DFT results

HSE06 gives Nb on Mg's site in MgO [Fm-3m] (charge +2, spin 1/2, about D4h symmetry) a combined contribution of all magnesium atoms to the net spin magnetisation of 0.02 electrons, a combined contribution of all niobium atoms to the net spin magnetisation of 0.76 electrons and a combined contribution of all oxygen atoms to the net spin magnetisation of 0.22 electrons.